Formula & Space group & System & Functional & Remark & Ballistic quantum conductance at ΔE$_F$ = -0.2 eV [G₀] & Ballistic quantum conductance at ΔE$_F$ = -0.1 eV [G₀] & Ballistic quantum conductance at ΔE$_F$ = +0.1 eV [G₀] & Ballistic quantum conductance at ΔE$_F$ = +0.2 eV [G₀] \\
\hline
Al$_3$Zr & I4/mmm, #139 & free-standing wire, 0.96 nm across and running along [110],, D0₂₃-type, 24 atoms per period along the axis, Al$_{18}$Zr$_6$, T = 300 K, I ∥ wire axis & RPBE on rescaled r2SCAN geometries & not checked against measurements; functionals differ widely on its moments; very sensitive to the Fermi level & 3.16 & 1.58 & 4.78 & 3.53 \\